* Sn2Co2Th [P4/nmm, No. 129]: r2SCAN shear modulus 39 GPa, Young's modulus 103 GPa
* NbRbSBr4 [C2, No. 5]: r2SCAN shear modulus 5 GPa, Young's modulus 14 GPa
* Bi3TlCs4 [Pmm2, No. 25]: r2SCAN shear modulus 4 GPa, Young's modulus 12 GPa
* SnAlPd4Mn2 [R-3m, No. 166]: r2SCAN shear modulus 45 GPa, Young's modulus 122 GPa